amorphous SiO2 with 4.1 OH groups per square nanometer, reaction O-SiMe(OMe)2* + H2O → O-SiMe(OH)(OMe)* + MeOH (co-reactant's ligand exchange; following O-H* + SiMe(OMe)3 → O-SiMe(OMe)2* + MeOH; the grafted Si is bonded to one O of the surface), 1.45 nm² surface cell; HSE06-D3(BJ)//r2SCAN+rVV10 (remark: r2SCAN+rVV10 missed its lab check on barriers; one patch of a glass that a learned potential made); surface reaction barrier from the adsorbed reactant, E_act: 1.16 eV; transition-state energy relative to the separated reactants: 0.66 eV; reverse activation energy from the adsorbed products: 0.90 eV